Simulation summary

## Cs2AgScI6 [Fm-3m]
r2SCAN results
r2SCAN Eg w/o SOC: 2.47 eV

## TmNi4Cd [F-43m]
r2SCAN results
Tm 5d electron count per atom (filled states): 2.7
occupied Tm 5d band center relative to the Fermi level: -2.69 eV
Ni 3d electron count per atom (filled states): 8.9
occupied Ni 3d band center relative to the Fermi level: -1.76 eV
Cd 4d electron count per atom (filled states): 9.9
occupied Cd 4d band center relative to the Fermi level: -9.15 eV

## CaV2O6 [#162]
r2SCAN results
mean atomic volume: 11.7 Å³ per atom

## BaRuSbO6 [P312]
r2SCAN results
bulk modulus: 98 GPa

## BaMg3In2 [#194]
r2SCAN results
interband contribution to ε2 at 3 eV: 11
interband contribution to ε2 at 5 eV: 2.4

## CsScP2Se3S4 [#5]
r2SCAN+rVV10 results
NN P–S separation: 2.02 angstrom
NN P–Se separation: 2.19 angstrom
NN Sc–S separation: 2.60 angstrom
NN Cs–S separation: 3.64 angstrom

## NaFeF4 [#14]
r2SCAN+U results
Fe 3d electron count per atom (filled states): 5.5
normalized first moment of the occupied Fe 3d projected density of states about the VBM: -5.04 eV
F 2p electron count per atom (filled states): 5.7
normalized first moment of the occupied F 2p projected density of states about the VBM: -2.11 eV

## Sn3GeS6 [P21/m]
r2SCAN+rVV10 results
NN Ge–S separation: 2.44 angstrom
NN Sn–S separation: 2.46 angstrom

## Y3Sb2Se [#71]
r2SCAN+rVV10 results
⟨q_Bader⟩(Y): 1.73 e
⟨q_Bader⟩(Sb): -1.83 e
⟨q_Bader⟩(Se): -1.54 e

## Y3SiTe2 [#15]
HSE06 results
calculated electronic band gap Eg with SOC included: 0.00 eV

## ScRuPtAl [#47]
r2SCAN results
mean Bader basin volume V_Bader of Sc: 9.1 Å3
mean Bader basin volume V_Bader of Ru: 21.0 Å3
mean Bader basin volume V_Bader of Pt: 23.8 Å3
mean Bader basin volume V_Bader of Al: 6.7 Å3

## Cs2TlCu2Cl6 [C2/m]
r2SCAN+rVV10 results
heat of formation: -1.39 eV/atom